- rutile GeO$_{2}$, Co dopant on a Ge site, total spin moment of 2 μB in the -1 charge state and 3 μB in the -2 charge state, with a metastable structure in the -1 charge state: HSE (remark: a lower electronic state was found; such values missed their lab check) emission width at 0 K (hole capture at charge -2) 0.63 eV
- Te-doped Σ3 (111)[1$\bar{1}$0] symmetric tilt grain boundary of fcc Cu, solute swapped for a Cu atom 2.1 Å from the plane of the boundary, one per 0.66 nm² of boundary area: r²SCAN (remark: this method missed its lab check) segregation energy from a substitutional site in bulk Cu (negative if bound) 0.02 eV
- NbB$_{2}$ [P6/mmm], Zn dopant on a Nb site: r²SCAN Bader charge of Zn 0.99 e, magnetic moment of Zn 0 μB, relaxation volume -0.8 Å³, shortest Zn-B distance 2.43 Å, shortest Zn-Nb distance 3.09 Å
- HfO$_{2}$/SiO$_{2}$ on strained Si$_{0.5}$Ge$_{0.5}$(001) lattice-matched in plane to Si, Si atom (bonded to 1 F at 1.61 Å, 2 Si at 2.37 to 2.44 Å and 1 Ge at 2.41 Å; bonded to the added F; 0.5 Å into the Si0.5Ge0.5 from the Si0.5Ge0.5/SiO2 interface at the channel's upper face) at a Si dangling bond (backed by two Si and one Ge) with added F (charge 0; 0.2 Å into the amorphous SiO2 from the Si0.5Ge0.5/SiO2 interface at the channel's upper face) in a stack: r²SCAN ΔSCF on HSE06 geometries (remark: atoms' shifts narrowly missed their lab check; one small model of the interface; the alloy is an ordered stand-in; the frozen core made Si's shifts 12% too large in test molecules) core-level Si 2p binding-energy shift (relative to the mean line inside the Si0.5Ge0.5 without the defect) 1.18 eV
- interstitial Mn solute atom in hydrogen-containing amorphous silicon nitride (SiN:H, 20% H), q = +3, E$_{F}$ = E$_{g}$/2 above the VBM, average of the lowest-energy sites of all cells: PBEsol on r²SCAN geometries (remark: not checked against measurements; the glass is a bond-switching model; the guest binds to a flaw of the glass in some cells) solution energy (against bulk Mn) 4.66 eV, solution energy (against a free Mn atom) 0.11 eV
- near-interfacial O_i defect in an a-Al$_{2}$O$_{3}$/a-In$_{3}$GaZn$_{2}$O$_{8}$ stack, 5.0 Å from interface 2 in a-Al$_{2}$O$_{3}$, coordinated by 2 Al and 1 O in the 0 charge state and by 3 Al in the -2 charge state: r²SCAN (remark: one site in one model; a metastable level in HSE06; its depth differs with its charge; the same calculation in HSE06 missed its lab check) transition level above valence band of amorphous In3GaZn2O8 (0/-1) 1.00 eV, transition level above valence band of amorphous In3GaZn2O8 (-1/-2) 0.57 eV
- monoclinic HfO2 [P21/c], interstitial Ni, net spin 1 μB at charge -1 and 0 μB at charge -2: DD-r²SCAN (remark: one charge is never the lowest (negative U); a lower electronic state was found; such values missed their lab check) relaxation energy (charge -1, from the geometry of charge -2) 1.88 eV, relaxation energy (charge -2, from the geometry of charge -1) 1.46 eV
- I-covered Ge(100) at 7.8 I atoms/nm², starting from the clean p(2×2) buckled-dimer surface, in-plane supercell area: 1.28 nm2: r²SCAN+rVV10 (remark: a rebuilt layer, which a real surface needn't reach; this method missed its lab check on level shifts) highest occupied level of the slab's upper half (relative to vacuum) -5.77 eV, lowest unoccupied level of the slab's upper half (relative to vacuum) -4.87 eV
- a-InGaZnO (In:Ga:Zn = 3:2:1), O atom (bonded to 2 In and 1 Ga; to 3 In and 1 Ga without the defect; 3.80 Å from the defect) at interstitial H (charge +1; as a hydroxyl; nearest metals In at 2.5 Å, In at 2.5 Å, In at 2.6 Å, In at 3.1 Å and Ga at 3.3 Å): HSE06 on r²SCAN geometries (remark: such values missed their lab check; a learned potential made the glass) quadrupole coupling C_Q of ¹⁷O 3.11 MHz
- Si–N scission by HF$_{2}$⁻(aq) at SiF$_{2}$-NH in cyclo-SiF$_{2}$NH(SiH$_{2}$NH) (Si3N4 cluster model), associative alternative to the lowest reaction path identified, at 1 M etchant with 3 more explicit waters: ωB97M-V/C-PCM//B3LYP-D4 (remark: this method missed its lab check; ωB97M-V's Si-N barriers are far below those from measured etch rates) Gibbs energy barrier at 25 °C (largest rise from the reactants or any minimum reached first) 31.7 kJ/mol
- α-cristobalite SiO2(101) with 4.9 single silanols per nm², reaction Al-O-H* + Hf(NMe2)4 → Al-O-Hf(NMe2)3* + HNMe2 (next cycle's ligand exchange; following O-H* + AlMe3 → O-AlMe2* + CH4 and then O-AlMe2* + H2O → O-AlMe(OH)* + CH4 and then O-AlMe(OH)* + H2O → O-Al(OH)2* + CH4; the grafted Al is bonded to one O and one OH of the surface), 1.63 nm² cell: ωB97M-V//r²SCAN+rVV10 (remark: r2SCAN+rVV10 missed its lab check on barriers; a barrierless path may exist; a higher saddle may lie on the way; a lower path may exist; other bonds change too; the path ends above the lowest product, and the step's own rise may be far lower; the starting surface has a lower form) overall barrier (largest rise from any state to a later one, desorption included) 1.63 eV
- alpha-Al$_{2}$O$_{3}$ [R$\bar{3}$c], C dopant on an Al site paired with a La dopant on an Al site, minimum-energy configuration at every charge state: DD-r²SCAN (remark: not checked against measurements) lowest principal value of the elastic dipole (positive if it expands the crystal) (charge +1, Fermi level at the valence band top) 27.1 eV, middle principal value of the elastic dipole (positive if it expands the crystal) (charge +1, Fermi level at the valence band top) 32.9 eV, highest principal value of the elastic dipole (positive if it expands the crystal) (charge +1, Fermi level at the valence band top) 41.2 eV
- In$_{2}$O$_{3}$ (space group Ia-3) with 6.25% of the In atoms replaced by Bi (1.9×10²¹ cm⁻³), neutral dopant in a periodic supercell, site coordinated by 6 O, undoped r2SCAN lattice parameters, site symmetry -3, without SOC: TASK on r²SCAN geometries (remark: not checked against measurements; another form is close in energy, and other methods may prefer it) shift on doping of the lowest level into which the valence band edge splits -0.087 eV, spectral weight of the lowest level into which the valence band edge splits 55 %, shift on doping of the second-lowest level into which the valence band edge splits 0.002 eV, spectral weight of the second-lowest level into which the valence band edge splits 39 %
- reaction CO* → C* + O* on Si-terminated tetragonal WSi2(112) precovered with 14.5 Si per nm², periodic surface cell of 1.24 square nanometres: optB88-vdW//rev-vdW-DF2 (remark: the same calculation in rev-vdW-DF2 missed its lab check on clean surfaces' barriers; the surface itself rearranges; the layer rearranges into a lower form than its reference; an adsorbed state may be short-lived; the search may have missed a lower arrangement of the layer) reverse activation barrier from the separately adsorbed products 2.63 eV
- a-InGaZnO (In:Ga:Zn = 10:1:1), O atom (bonded to 4 In; 3.66 Å from the defect) at an O vacancy (charge +2; the missing O was bonded to 4 In; nearest metals In at 2.3 Å, In at 2.5 Å, In at 2.5 Å, In at 3.1 Å and In at 3.6 Å): r²SCAN (remark: such values missed their lab check; a learned potential made the glass) quadrupole coupling C_Q of ¹⁷O -1.43 MHz, field-gradient asymmetry η 0.38
- bond-breaking step CH$_{3}$CH$_{2}$I* → C$_{2}$H$_{5}$* + I* on iodine-precovered iridium (111), 4.8 I nm⁻², periodic surface cell of 1.03 square nanometres: RPBE//rev-vdW-DF2 (remark: further bonds break past the saddle; the reactant is unbound in this method, so this means little) activation barrier from the adsorbed reactant 0.63 eV
- diffusion of Mo along the Σ3 (112) symmetric tilt grain boundary with a [1$\bar{1}$0] tilt axis in bcc W: r²SCAN (remark: this method missed its lab check) energy of the substitutional Mo above the most stable state of Mo there 0.00 eV, energy of the pair of substitutional Mo and a vacancy on W sites above the most stable state of Mo there 3.08 eV
- bare Ta(110), surface Ta atom (bonded to 10 Ta, and to 2 C and 2 O of the adsorbate; level with the adsorbate-free surface's top heavy atom) beside the adsorbed product of the step Mo(CO)6 → Mo(CO)5* + CO*, coverage 0.81 per nm²: PBEsol ΔSCF on r²SCAN+rVV10 geometries (remark: its lab check passed, but had no case like this; the product may have lower forms) core-level Ta 4f7/2 binding energy (from the Fermi level, calibrated to one measured line) 22.30 eV, core-level Ta 4f7/2 binding-energy shift (relative to the substrate's own line) 0.74 eV
- substitutional magnesium (Mg_Ga) with additional hydrogen near the a-HfO$_{2}$/a-InGa$_{3}$Zn$_{2}$O$_{8}$ heterointerface, 2.9 angstroms inside the InGa$_{3}$Zn$_{2}$O$_{8}$ (amorphous) from interface 1: TASK (remark: one site in one model; a metastable level in HSE06; its depth differs with its charge; the same calculation in HSE06 missed its lab check) transition level above valence band of amorphous InGa3Zn2O8 (+1/0) 0.48 eV
- BeTe [F$\bar{4}$3m], brittle cleavage parallel to the (110) crystallographic plane, interlayer spacing 2.00 Å at the cut, mixed Be/Te termination on both faces: r²SCAN rigid separation energy (at a rigid opening of 0.15 Å) 0.050 J/m², rigid separation energy (at a rigid opening of 0.3 Å) 0.171 J/m², rigid separation energy (at a rigid opening of 0.45 Å) 0.331 J/m², rigid separation energy (at a rigid opening of 0.6 Å) 0.505 J/m², rigid separation energy (at a rigid opening of 0.8 Å) 0.733 J/m², rigid separation energy (at a rigid opening of 1.05 Å) 0.983 J/m²
- amorphous In-Ga-Zn oxide (In:Ga:Zn = 2:3:1), O atom (bonded to 2 In and 1 Ga; 3.66 Å from the defect) at an O vacancy (charge 0; the missing O was bonded to 2 In and 2 Ga; nearest metals In at 1.9 Å, Ga at 1.9 Å, Ga at 2.4 Å, In at 2.4 Å and In at 3.6 Å): r²SCAN (remark: such values missed their lab check; a learned potential made the glass) quadrupole coupling C_Q of ¹⁷O 6.34 MHz, field-gradient asymmetry η 0.37
- an O vacancy with added F near the interface of SiO2 on Si(001) (model 3), 1.8 Å into the amorphous SiO2 from interface 1: HSE (remark: one site in one model; not checked against measurements) binding energy (positive if bound) relative to interstitial F 5.2 Å into the amorphous SiO2 (Fermi level at the VBM of Si) 2.57 eV, binding energy (positive if bound) relative to interstitial F 5.2 Å into the amorphous SiO2 (Fermi level at mid-gap of Si) 1.44 eV
- Pca2₁ Hf$_{0.5}$Zr$_{0.5}$O$_{2}$ with Ba on 6.25% and W on 6.25% of the cation sites, σ = 0, one Hf$_{14}$Zr$_{14}$Ba$_{2}$W$_{2}$O$_{64}$ SQS supercell, coherent polarization reversal with polar/spacer layer exchange: r²SCAN+rVV10 (remark: this method missed its lab check; real films switch at far lower fields) intrinsic coercive field from the path's steepest slope (forward) 5.9 MV/cm, intrinsic coercive field from the path's steepest slope (backward) 8.5 MV/cm
- ScAl$_{7}$N$_{8}$ [Cm], Bi dopant on an Al site, ordered compound, not a random alloy, Wyckoff site 2a, 4 × N at d$_{avg}$ = 1.91 Å: r²SCAN with HSE06 band edges highest stable charge 2 e, lowest stable charge -2 e